Computed values

With DFT (PBEsol), we obtain for a Ca-on-Hf substitution in monoclinic hafnium oxide (#14) (charge state -2) a distance from Ca to O (the 4th nearest O) of 2.31 Å, a stretching force constant between Ca and O (the 4th nearest O) of 2.2 eV/Å², a distance from Ca to O (the 5th to 6th nearest O) of 2.33 Å, a stretching force constant between Ca and O (the 5th to 6th nearest O) of 1.9 eV/Å², a distance from Ca to O (the 7th nearest O) of 2.37 Å and a stretching force constant between Ca and O (the 7th nearest O) of 1.4 eV/Å².
With DFT (PBEsol), we obtain for Ca on Ga's site in β-Ga2O3 (C2/m) (octahedral Ga site, charge -1) a distance from Ca to O (the nearest O) of 2.16 Å, a stretching force constant between Ca and O (the nearest O) of 6.9 eV/Å², a distance from Ca to O (the 2nd to 3rd nearest O) of 2.19 Å, a stretching force constant between Ca and O (the 2nd to 3rd nearest O) of 5.8 eV/Å², a distance from Ca to O (the 4th nearest O) of 2.27 Å and a stretching force constant between Ca and O (the 4th nearest O) of 3.9 eV/Å².
Calculations on a Ca-on-Ga substitution in rhombohedral indium gallium zinc oxide (ZnInGaO4) (#160) (ordered model, q = -1) with r2SCAN meta-GGA yield a distance from Ca to O (the 3 nearest O) of 2.17 Å, a stretching force constant between Ca and O (the 3 nearest O) of 7.3 eV/Å², a distance from Ca to O (the 4th nearest O) of 2.20 Å, a stretching force constant between Ca and O (the 4th nearest O) of 5.9 eV/Å², a distance from Ca to O (the 5th nearest O) of 2.25 Å and a stretching force constant between Ca and O (the 5th nearest O) of 4.6 eV/Å².
Calculations on a Ca-on-Al substitution in corundum (alumina) (charge state -1) with DFT (PBEsol) yield a distance from Ca to O (the 3 nearest O) of 2.06 Å, a stretching force constant between Ca and O (the 3 nearest O) of 11.6 eV/Å², a distance from Ca to O (the 4th to 6th nearest O) of 2.28 Å and a stretching force constant between Ca and O (the 4th to 6th nearest O) of 3.2 eV/Å².